1. tetragonal VIr3In2 [P4/mmm, tetragonal], (110) face, thickness t = 8.2 Å: PBEsol calculated band gap 0.00 eV
2. tetragonal Mg3PtAu2 [P4/mmm, tetragonal]: BLYP calculated band gap 0.00 eV
3. tetragonal BaTa4O6 [P4/mmm, tetragonal]: PBEsol calculated band gap 0.00 eV
4. orthorhombic BaYNO [Pca21, orthorhombic], (100) face, thickness t = 10.7 Å: HSE06 calculated band gap 1.90 eV